## In₂MnAlO₆ (P6̄m2), 1 + 1 superlattice
RPBE results
remark: doubtful: it includes the strain energy of another functional's geometry
heat of formation: -1.76 eV/atom